Computed values

compound	symmetry	system	functional	mean distance to the nearest neighbour [Å]	mean distance from the Ag site to its 6 nearest neighbours [Å]
AgCo₃TaTi	R3m, No. 160	on the lattice of TiTaCo3Cu	r2SCAN	2.457	2.336